Calculated properties

| Formula | Symmetry | Case | Theory | Remark | Result |
|---|---|---|---|---|---|
| rhombohedral Cd2Sn2C3 | #160 | - | GGA-PBE | - | density of states within about 0.2 eV of the Fermi energy 0.205 states/eV per atom |
| tetragonal SiSn | #119 | - | LDA | - | density of states within about 0.2 eV of the Fermi energy 0.395 states/eV per atom; average Fermi velocity 12.65 10⁵ m/s |
| simple cubic Bi | - | - | GGA-PBE | - | density of states within about 0.2 eV of the Fermi energy 0.589 states/eV per atom; average Fermi velocity 15.93 10⁵ m/s |
| SnSi4C3Ge2 | R3m | - | GFN1-xTB (tight binding) | - | density of states within about 0.2 eV of the Fermi energy 0.165 states/eV per atom |
| trigonal In2AlN2As | #156 | - | GGA-PBE | - | density of states within about 0.2 eV of the Fermi energy 0.208 states/eV per atom |
| tetragonal InTlSe2 | #140 | (001) in-plane biaxial strain of -0.75% | revPBE+D3(BJ) | - | density of states within about 0.2 eV of the Fermi energy 0.311 states/eV per atom |
| ZrSe | Fm-3m | on the lattice of TbSe | PBEsol+SOC | - | density of states within about 0.2 eV of the Fermi energy 1.012 states/eV per atom; average Fermi velocity 5.582 10⁵ m/s |
| orthorhombic YNbCoAu | #38 | under 3 GPa pressure | rSCAN | - | density of states within about 0.2 eV of the Fermi energy 0.465 states/eV per atom; average Fermi velocity 3.792 10⁵ m/s |
| rock-salt LaAs | #225 | (001) in-plane biaxial strain of -1.2% | GGA-PBEsol | doubtful | density of states within about 0.2 eV of the Fermi energy 0.109 states/eV per atom |
| tetragonal Ba2TiTaO6 | #123 | - | MS2 | - | density of states within about 0.2 eV of the Fermi energy 0.225 states/eV per atom |
| trigonal InAlPSb | #156 | - | rSCAN | - | density of states within about 0.2 eV of the Fermi energy 0.037 states/eV per atom |
| trigonal Hg2GaAlO4 | #164 | - | GGA-PBEsol | doubtful | density of states within about 0.2 eV of the Fermi energy 0.472 states/eV per atom |
| CdNiTiTe4 | - | sheet, +1.5% biaxial strain in its plane | GGA-PBE | - | density of states within about 0.2 eV of the Fermi energy 0.852 states/eV per atom; spin polarization near the Fermi level -0.51 %; largest atomic spin magnetic moment 0.188 μ_B; E_strain 2.110 meV/atom; average in-plane stress (tensile positive) 1.345 N/m |
| orthorhombic VNbO4 | #65 | (010) in-plane biaxial strain of +2% | GGA-PBE | - | density of states within about 0.2 eV of the Fermi energy 0.588 states/eV per atom; spin polarization near the Fermi level 85.81 %; largest atomic spin magnetic moment 1.578 μ_B |
| MgAg | Cmcm | - | GGA-PBE | - | density of states within about 0.2 eV of the Fermi energy 0.304 states/eV per atom; average Fermi velocity 11.57 10⁵ m/s |
| orthorhombic AgInO2 | #51 | - | GGA-PBE | doubtful | density of states within about 0.2 eV of the Fermi energy 0.110 states/eV per atom |